Computed values

DD-PBE0 on HSE06 geometries predicts that substitutional silver on the tin site (Ag_Sn) in rutile tin(IV) oxide (P42/mnm, #136) (charge -1, spin 1, about D2h symmetry, nucleus: Sn with 6 O at 2.06 to 2.07 Å, 5.86 Å from the atom with the most spin, mean of 12 alike) (remark: the isotropic part lacks core polarization) has an a_iso(¹¹⁹Sn) of 3.76 MHz and an anisotropic part (A∥ − a)/2 of the ¹¹⁹Sn hyperfine interaction of -0.16 MHz.
HSE06 ΔSCF on r2SCAN+rVV10 geometries gives an N atom (in H8NSi3; bonded to 3 Si) of reacted trisilylamine (split into H8NSi3 (on Cu and O) and H (on Cu)) on clean (111)-oriented Cu2O surface (surface coverage 0.81 nm⁻²) (remark: not checked against measurements; another termination may be more stable; the surface is metastable, as it has a lower form; other products may be lower) a ΔBE(N 1s) vs. gas-phase SiH3(NSi2H6) (reference N bonded to 3 Si) of -0.53 eV.